DFT (PBEsol) predicts that a neutral Cl vacancy in RbCl2F [P4/mmm] (32-atom cell) has a net spin moment of the cell of 1 μB.